Calculated properties

Mg<sub>4</sub>IrCu<sub>2</sub> in No. 166 by r2SCAN+SOC -> mean atomic volume 16.8 Å³ per atom
Zr<sub>8</sub>C<sub>5</sub>N<sub>3</sub> in No. 166, P on the C site (site 1 of 3), P doping level: 20% by rMS-RPBEl -> density of states within about 0.4 eV of the Fermi energy 0.265 states/eV per atom
IrSbS in No. 29, (100) slab, film thickness 12.1 Å by GW (G₀W₀@r2SCAN) -> theoretical E<sub>gap</sub> 0.82 eV
A15 Ta<sub>3</sub>Au, Re on the Au site, substitution level 1/8 by r2SCAN+SOC -> density of states within about 0.4 eV of the Fermi energy 0.934 states/eV per atom